First-principles data

Calculations on Zr$_{4}$Ta$_{4}$C$_{7}$ (space group R3m) (no spin) with r2SCAN yield a density of 10.21 g/cm³, a cohesive energy of 8.03 eV/atom and a states at Fermi level of 0.244 per eV per atom.
Calculations on the (10-10) surface of KLaO(CO3) (space group P-6m2) with PBEsol yield a surface energy of 0.5 J/m2.
Calculations on the (116) surface plane of Ni$_{9}$SiTe$_{2}$ (space group I4/mmm) (no spin) with r2SCAN yield a work function of 4.7 eV.
With r2SCAN, we obtain for ZrGaAlGe (space group I$\bar{4}$m2) a volume of 17 Å³/atom.
Calculations on the (100) surface of Sr8Hf3Ge5O24 (space group Pm-3m) with r2SCAN yield a surface energy of 1.2 J/m2.
With G0W0 from r2SCAN, before the exciton, we obtain for AgTh$_{2}$V$_{3}$O$_{12}$ (space group I4$_{1}$/amd) a theoretical band gap by G0W0, before the exciton of 3.32 eV.
With r2SCAN, we obtain for AlSi$_{3}$C$_{3}$N (space group P3m1) a shear modulus of 179 GPa and a Young's modulus of 423 GPa.
Calculations on Hf21TlSn3GeC14Sb10 (space group R3) with r2SCAN yield a net moment of 0.0 μB/atom.
Calculations on the (001) surface plane of ThTcCoSi$_{2}$ (space group I$\bar{4}$m2) (no spin) with r2SCAN yield a surface energy of 1.6 J/m2.
With r2SCAN, we obtain for the (001) surface of Pr12AlGe8Si3 (space group Amm2) (remark: on the second side of (001), next to Al and Pr) a barrier to splitting adsorbed N2 in r2SCAN of 0.91 eV and an energy of N2's fragments side by side in r2SCAN of -1.69 eV.
Calculations on Ba$_{2}$Sr$_{2}$NiFeMo$_{2}$O$_{12}$ (space group Pmmm) with r2SCAN yield an energy of formation of -2.5 eV/atom.
With r2SCAN, we obtain for Al$_{8}$OsW$_{11}$O$_{48}$ (space group P2) a net moment of 0.0 μB/atom.
With r2SCAN+U, we obtain for TiV$_{2}$MoO$_{10}$ (space group P2$_{1}$) (element: Li) a capacity on filling it with Li of 65 mAh/g.
Calculations on the (100) surface plane of Zn$_{8}$(NH$_{2}$)$_{3}$(OH)$_{2}$F$_{11}$ (space group P1) with r2SCAN yield a surface energy of 0.3 J/m2.
With HSEsol, we obtain for Ba$_{23}$AgW$_{7}$TcO$_{48}$ (space group F$\bar{4}$3m) a volume of 17 Å³/atom.
Calculations on the (11$\bar{2}$0) surface plane of ordered ZnTe$_{0.25}$Se$_{0.75}$ (space group P3m1) with r2SCAN+rVV10 yield a surface energy of 0.4 J/m2.
Calculations on TiWB$_{2}$ (space group Cmcm) with r2SCAN yield an energy of formation of -0.7 eV/atom.
Calculations on BeY3BS7 (space group No. 173) with r2SCAN yield a volume of 20 Å³/atom.
With HSE06, we obtain for BeB10C4 (space group C2) a theoretical band gap of 2.2 eV.
Calculations on NaLa$_{10}$Ru$_{6}$Rh$_{4}$Si$_{8}$O (space group Amm2) with r2SCAN yield a largest atomic moment of 0.05 μB, a magnetisation of 0.01 T, a size of the spin polarisation at Fermi level of 4 % and a lead of parallel spins over the best other order of 9 meV per magnetic atom.
Calculations on the (101) surface plane of Nb$_{7}$Mo$_{2}$C$_{8}$ (space group C2/m) with r2SCAN yield a work function of 3.8 eV.
Calculations on YbMg2N2 (space group P-3m1) with r2SCAN yield an energy of formation of -1.0 eV/atom.
Calculations on VRu3Ir2 (space group Cmcm) with r2SCAN yield a shear modulus of 195 GPa and a Young's modulus of 489 GPa.
Calculations on In$_{6}$Zr$_{9}$N$_{13}$ (space group P$\bar{3}$m1) with r2SCAN yield a net moment of 0.0 μB/atom.